Computed values

the reaction Al(CH2CHCH2)(N(CH3)2)* → Al(N(CH3)2)* + CH2CHCH2* on Al/Co-terminated CoAl(110) | RPBE//rev-vdW-DF2 (remark: this method puts whole depositions too far uphill) | reaction energy relative to isolated adsorbed species, without coadsorbate interactions -0.66 eV
amorphous Si3N4 with surface densities of 4.3 NH2 and 4.3 NH per nm², reaction N-H* + benzaldehyde → N-(benzaldehyde·H)*, 1.16 nm² cell | ωB97M-V//r2SCAN+rVV10 (remark: not checked against measurements; its edge-sharing tetrahedra may be unusually reactive; one patch of a glass that a learned potential made; the slab has a lower form) | reaction energy to the adsorbed products, relative to the separated reactants -1.11 eV
reaction CH3C(CH2)C(CH2)(CH3)O* → dmbd* + O* on Ru(0001), dmbd: 2,3-dimethylbutadiene | rev-vdW-DF2 (remark: not checked against measurements) | reaction energy relative to isolated adsorbed species, without coadsorbate interactions -1.33 eV
non-crystalline SiO2 with 4.1 surface OH groups per square nanometer, reaction [C2F3O2]* + Mo(CO)6 → [C2F3O2]Mo(CO)5* + CO at a full inhibitor layer of CF3COOH (bound by CF3COOH + OH* → C2O2F3* + H2O; 3.4 per nm²), less one molecule per cell,, 1.45 nm² cell | rev-vdW-DF2//r2SCAN+rVV10 (remark: not checked against measurements; one patch of a glass that a learned potential made; the slab has a lower form) | reaction energy to the adsorbed products, relative to the separated reactants 0.71 eV
the reaction MoO2Br2* + Si(CH3)3* → MoO2Br* + SiBr(CH3)3* on Mo(110) | RPBE//rev-vdW-DF2 (remark: this method puts whole depositions too far uphill) | reaction energy relative to isolated adsorbed species, without coadsorbate interactions 0.92 eV
reaction Ir(EtCp)(cod)* → Ir(cyclo[CCH2CH2CHCHCH2CH2CH])(EtCp)* + H* on Si-terminated IrSi(011) (axes b < a < c), cod: 1,5-cyclooctadiene | r2SCAN+rVV10//rev-vdW-DF2 (remark: this method puts whole depositions too far uphill) | reaction energy relative to isolated adsorbed species, without coadsorbate interactions -1.21 eV
elementary step cyclo[CCHCH2CHCHCHCH2CH]* + O* -> cyclo[CCCH2CHCHCHCH2CH]* + OH* on the Rh(111) surface | rev-vdW-DF2 (remark: not checked against measurements) | reaction energy relative to isolated adsorbed species, without coadsorbate interactions 0.17 eV
reaction IrH(PF3)4* + H* → Ir(PF3)4* + H2* on the Ir(111) surface | rev-vdW-DF2 (remark: this method puts whole depositions too far uphill) | reaction energy relative to isolated adsorbed species, without coadsorbate interactions -0.14 eV